First-principles data

When WAs2 in Cmc21 is calculated with DFT (r2SCAN), the V$_{zz}$(W) is 14.5 ×10²¹ V/m² and the EFG asymmetry parameter η at the W site is 0.88.
When La$_{2}$IrCu in P4/mmm is calculated with DFT (r2SCAN), the V$_{zz}$(La) is 0.36 ×10²¹ V/m², the EFG asymmetry parameter η at the La site is 0.00, the modulus of the lanthanum nuclear quadrupole coupling e²Qq/h is 1.80 MHz, the position of the highest-frequency peak in the lanthanum NQR spectrum is 0.386 MHz, the V$_{zz}$(Cu) is 0.51 ×10²¹ V/m² and the EFG asymmetry parameter η at the Cu site is 0.00.
We ran DFT (r2SCAN) on Ba4SrSb3O12 in Im-3m and found that its V$_{zz}$(Ba) is 3.45 ×10²¹ V/m², its EFG asymmetry parameter η at the Ba site is 0.00, its modulus of the barium nuclear quadrupole coupling e²Qq/h is 19.7 MHz, its position of the highest-frequency peak in the barium NQR spectrum is 9.86 MHz, its V$_{zz}$(Sr) is 0.00 ×10²¹ V/m² and its V$_{zz}$(Sb) is -28.4 ×10²¹ V/m².
When WFe$_{3}$Pd$_{12}$ in P4/mmm is calculated with DFT (r2SCAN), the V$_{zz}$(W) is 2.32 ×10²¹ V/m² and the EFG asymmetry parameter η at the W site is 0.27.
When LiB$_{5}$O$_{7}$(OH)$_{2}$ in P2$_{1}$/c is calculated with DFT (r2SCAN), the V$_{zz}$(Li) is -0.021 ×10²¹ V/m², the EFG asymmetry parameter η at the Li site is 0.82, the modulus of the lithium nuclear quadrupole coupling e²Qq/h is 0.020 MHz and the position of the highest-frequency peak in the lithium NQR spectrum is 0.011 MHz.
When CsYBeF$_{6}$ in P2$_{1}$/m is calculated with DFT (r2SCAN), the V$_{zz}$(Cs) is 2.23 ×10²¹ V/m², the EFG asymmetry parameter η at the Cs site is 0.29, the modulus of the cesium nuclear quadrupole coupling e²Qq/h is 0.185 MHz, the position of the highest-frequency peak in the cesium NQR spectrum is 0.039 MHz, the V$_{zz}$(Y) is -3.72 ×10²¹ V/m² and the EFG asymmetry parameter η at the Y site is 0.86.
When SrAu$_{2}$Al in Pnma is calculated with DFT (r2SCAN), the V$_{zz}$(Sr) is -1.45 ×10²¹ V/m², the EFG asymmetry parameter η at the Sr site is 0.05, the modulus of the strontium nuclear quadrupole coupling e²Qq/h is 10.7 MHz, the position of the highest-frequency peak in the strontium NQR spectrum is 1.78 MHz, the V$_{zz}$(Al) is 1.37 ×10²¹ V/m² and the EFG asymmetry parameter η at the Al site is 0.28.
When Ac$_{2}$BiN in P4/nmm is calculated with r²SCAN+rVV10, the V$_{zz}$(Bi) is -2.11 ×10²¹ V/m², the EFG asymmetry parameter η at the Bi site is 0.00, the modulus of the bismuth nuclear quadrupole coupling e²Qq/h is 21.5 MHz, the position of the highest-frequency peak in the bismuth NQR spectrum is 3.59 MHz, the V$_{zz}$(N) is -1.44 ×10²¹ V/m² and the EFG asymmetry parameter η at the N site is 0.00.